{"compound": "gaseous CF3Cl", "system": "name: chlorotrifluoromethane", "method": "G0W0@ωB97X-D3(BJ)//ωB97X-D3(BJ)", "remark": "not checked against measurements", "ionisation energy of occupied level 6, counted from the highest, degenerate levels grouped [eV]": 20.2, "ionisation energy of occupied level 7, counted from the highest, degenerate levels grouped [eV]": 21.3, "ionisation energy of occupied level 8, counted from the highest, degenerate levels grouped [eV]": 23.9, "ionisation energy of occupied level 9, counted from the highest, degenerate levels grouped [eV]": 27.4, "ionisation energy of occupied level 10, counted from the highest, degenerate levels grouped [eV]": 39.2}